With DFT (r2SCAN), we obtain for the $\mathrm{Se_{Sb}}$ defect (next to 1 Al and 3 In) in rhombohedral Al$_3$AsInSb$_3$ (R3m) (16.7% Se substitution) a cell length a of 4.328 Å, a unit cell dimension c of 42.92 Å, a mean dopant-site bond length (CN = 4) of 2.704 Å and a volumetric strain based on volume per atom of -0.444 %.

With DFT (LDA), we obtain for the $\mathrm{Sb_{Se}}$ defect (site 2 of 6) in monoclinic magnesium cadmium zinc selenide (MgCd$_4$ZnSe$_6$) (Pm) (1 of 12 replaced) a cell length a of 7.273 Å, a lattice constant b of 4.163 Å, a unit cell dimension c of 10.45 Å, a mean dopant-site bond length (CN = 4) of 2.703 Å and a volumetric strain based on volume per atom of 1.461 %.

Calculations on the $\mathrm{Ag_{Pd}}$ defect in rhombohedral intermetallic Hf$_2$PdAl$_3$ (R-3m) (1 of 4 replaced) with DFT-PBE yield a cell length a of 5.327 Å, a unit cell dimension c of 12.67 Å, a mean dopant-site bond length (CN = 6) of 2.652 Å and a volumetric strain based on volume per atom of 0.721 %.

With DFT-PBE, we obtain for Al substituting for Si in 2H-SiC (P63mc) (1 in 18) a cell length a of 3.099 Å, a unit cell dimension c of 5.098 Å, a mean dopant-site bond length (CN = 4) of 1.993 Å and a volumetric strain based on volume per atom of 0.915 %.

Calculations on the $\mathrm{F_{O}}$ defect (next to 2 Zr) in rhombohedral lanthanum hafnium zirconium oxide (La$_4$HfZr$_3$O$_{14}$) (R-3m) (1 of 28 replaced) with DFT (r2SCAN) yield a cell length a of 7.637 Å, a unit cell dimension c of 18.73 Å, a mean dopant-site bond length (CN = 2) of 2.255 Å and a volumetric strain based on volume per atom of -0.104 %.

With DFT-PBEsol, we obtain for trigonal indium gallium arsenide (In$_2$GaAs$_3$) (P3m1) a cell length a of 4.197 Å and a unit cell dimension c of 20.79 Å.

With DFT-PBEsol, we obtain for Si substituting for Ga in wurtzite GaN (P63mc) (1 in 18) a cell length a of 3.181 Å, a unit cell dimension c of 5.197 Å, a mean dopant-site bond length (CN = 4) of 1.787 Å and a volumetric strain based on volume per atom of 0.005 %.

With DFT-PBE, we obtain for the $\mathrm{Ga_{Si}}$ defect (next to 1 Ge and 3 Si) in monoclinic GeSi (P2$_1$/m) (biaxially strained by -1.2% in the (001) plane ({110} in cubic notation), 25% replaced by gallium) a cell length a of 5.532 Å, a lattice constant b of 3.925 Å, a unit cell dimension c of 8.176 Å, a mean dopant-site bond length (CN = 4) of 2.453 Å and a volumetric strain based on volume per atom of 2.327 %.

Calculations on hexagonal sodium platinum selenide (NaPt$_2$Se$_3$) (P6$_3$mc) with DFT-PBEsol yield a cell length a of 7.411 Å and a unit cell dimension c of 11.36 Å. Experimentally, it has a = 7.346, c = 11.618 Å.

With DFT (LDA), we obtain for BeCd4Zn3Te8 (Pm) a cell length a of 7.527 Å, a lattice constant b of 4.319 Å and a unit cell dimension c of 14.29 Å.

Calculations on the $\mathrm{Ga_{Cd}}$ defect in cubic intermetallic Na$_2$CdPb (F-43m) (1 of 8 replaced) with DFT (r2SCAN) yield a cell length a of 7.356 Å, a mean dopant-site bond length (CN = 8) of 3.161 Å and a volumetric strain based on volume per atom of -0.417 %.

With PBE+D3(BJ), we obtain for tetragonal SSeTa$_4$ (P4mm) a cell length a of 3.332 Å, a unit cell dimension c of 9.287 Å, a volumetric mass density of 13.45 g/cm³, an average nearest-neighbour interatomic distance of 2.636 Å and an average spacing between neighboring layers of 9.287 Å.

Calculations on N substituting for O (site 2 of 6) in Ga4SnSiO10 (Amm2) (10% N) with DFT-PBEsol yield a cell length a of 9.969 Å, a lattice constant b of 3.609 Å, a unit cell dimension c of 9.918 Å, a mean dopant-site bond length (CN = 3) of 1.940 Å and a volumetric strain based on volume per atom of 1.466 %.

Calculations on hexagonal gallium scandium nitride (GaSc$_5$N$_6$) (P-6m2) with DFT (r2SCAN) yield a cell length a of 3.682 Å and a unit cell dimension c of 13.40 Å.

Calculations on a (111) film of CaSr3 (about 14 Å thick) with DFT-PBE yield a cell length a of 8.352 Å, an average nearest-neighbour interatomic distance of 4.056 Å and a distance between the outermost atomic planes of 10.08 Å.

Calculations on the $\mathrm{Ga_{Si}}$ defect (next to 3 Mo, 5 Si, 1 Ta and 1 Ti) in orthorhombic titanium tantalum molybdenum silicide (TiTaMo$_2$Si$_8$) (C222) (12.5% Ga substitution) with DFT (r2SCAN) yield a cell length a of 8.313 Å, a lattice constant b of 8.588 Å, a unit cell dimension c of 4.716 Å, a mean dopant-site bond length (CN = 10) of 2.677 Å and a volumetric strain based on volume per atom of 1.178 %.